* amorphous In-Zn-O with In:Zn = 5:1, In atom (bonded to 5 O at 2.08 to 2.22 Å), quenched, defect-free, sample ID 4: r²SCAN with semicore states (remark: such values missed their lab check, which had only other elements; a learned potential made the glass) quadrupole coupling C_Q of ¹¹⁵In 256 MHz
* amorphous In-Ga-O with In:Ga = 2:1, In atom (bonded to 6 O at 2.06 to 2.42 Å), quenched, defect-free, sample ID 4: r²SCAN with semicore states (remark: such values missed their lab check, which had only other elements; a learned potential made the glass; the sign means little, as η is near 1) quadrupole coupling C_Q of ¹¹⁵In 269 MHz
* amorphous In2O3, In atom (neighbours O at 2.11, 2.13, 2.15, 2.19, 2.20 and 2.20 Å; nearest metal In at 3.18 Å; 2.55 Å from the defect) at interstitial H (charge +1; as a hydroxyl; nearest metals In at 2.5 Å, In at 2.6 Å, In at 2.6 Å, In at 3.0 Å and In at 3.4 Å): HSE06 on r²SCAN geometries (remark: such values missed their lab check, which had only other elements; a learned potential made the glass) quadrupole coupling C_Q of ¹¹⁵In 129 MHz, field-gradient asymmetry η 0.84